Simulation summary

Task: estimate the r²SCAN result for Ga1 Ge1 N2 Sc4 in P-6m2.
Answer: mean Bader charge (Sc) 1.63 e, mean Bader charge (Ga) -1.27 e, mean Bader charge (Ge) -1.26 e and mean Bader charge (N) -1.99 e